[RPBE//rev-vdW-DF2] BO adsorbed on Si-terminated PtSi(011) (axes b < a < c) (remark: the same calculation in rev-vdW-DF2 missed its lab check): formation energy (gas-phase references: BH3, H2O, H2) = -1.24 eV
[rev-vdW-DF2] SiCl adsorbed on Si-terminated hexagonal MoSi2(10-11) (remark: this method missed its lab check): formation energy (gas-phase references: SiH4, HCl, H2) = -1.74 eV
[r2SCAN on r2SCAN+rVV10 geometries] Ru(0001) with a quarter monolayer of atomic oxygen adsorbed at hcp hollows in a (2×2) arrangement, reacted SiH3(NiPr2) (split into C6H14NSi (on O and Ru) and 3 × H (on Ru)), adsorbed at a surface density of 0.99 × 10¹⁴ per cm² (remark: other products may be lower): Φ_(surface+adsorbate) = 4.47 eV
[r2SCAN+rVV10] a free-standing (100) film of 6 cation layers cut from rutile (P42/mnm) SnO2, 2×1 cell, with 2 NH3 taken up on each face per 30 Å² cell (remark: not checked against measurements): average M–NH3 bond length for surface NH3 coordinated to 1 cation = 2.25 angstrom, mean Bader charge qB of surface NH3 ligands bound to 1 metal centre = 0.10 e, average metal–oxygen bond distance for surface O bonded to 2 cations = 2.05 angstrom, mean Bader charge qB of μ_2-O at the surface = -1.30 e, average metal–oxygen bond distance for surface O bonded to 3 cations = 2.07 angstrom, mean Bader charge qB of μ_3-O at the surface = -1.30 e